We ran r²SCAN+rVV10 on the reaction MoO2Cl2 → MoO2Cl2* (between the inhibitors) at a full inhibitor layer of p-toluidine (bound by toluidine → C7H8N* + ½ H2; 5.6 per nm²), less one molecule per cell, on bare TiN(100) surface (supercell area of 1.78 nm²) (remark: not checked against measurements; the top may be a constrained point on the way into the layer) and found that its ΔETS (vs. separated reactants) is 0.84 eV and its activation barrier relative to the adsorbed state is 1.42 eV.

We ran transition-state theory on optB88-vdW//r²SCAN+rVV10 on the reaction MoO2(acac)* + H2 → MoHO2* + Hacac on amorphous WO3 with 4.1 OH per nm² (a model of tungsten's native oxide), carrying the product of MoO2(acac)2 → MoO2(acac)* + acac* (1.46 nm² supercell, gas pressure 10 Pa) (remark: not checked against measurements; one patch of a glass that a learned potential made; the precursor's own reaction is doubtful) and found that its kB T² d ln k/dT for the reaction from the adsorbed state at 250 °C is 1.15 eV, its decadic logarithm of the rate coefficient in s⁻¹ for reaction out of the adsorbed state at 250 °C is -0.9, its base-10 logarithm of the reverse rate coefficient in s⁻¹ at 250 °C is 12.3 and its log10 of the reaction probability per impingement at T = 250 °C is -13.8.

When the reaction O-H* + HfCl4 → O-HfCl3* + HCl on Si0.5Ge0.5(100) with OH on each dimer's Si and H on its Ge, on alternate sides of the row (supercell area of 1.22 nm²) is calculated with r²SCAN+rVV10 (remark: not checked against measurements; one random arrangement of the alloy), the energy of the adsorbed products relative to the separated reactants is -0.84 eV, the net reaction energy with reactants and products at infinite separation is -0.36 eV and the ΔE_des (gaseous product) is 0.47 eV.

We ran transition-state theory on r²SCAN+rVV10 on HfCl4 adsorbed on a full inhibitor layer of acetone (bound by acetone → C3H5O* + ½ H2; 4.7 per nm²) on bare tungsten(110) (supercell area of 1.48 nm²) (remark: not checked against measurements; the adsorbed precursor has a lower state, perhaps behind a barrier; with estimated vibrations) and found that its base-10 logarithm of the rate constant for desorption of the intact molecule in s⁻¹ at 150 °C is 12.3.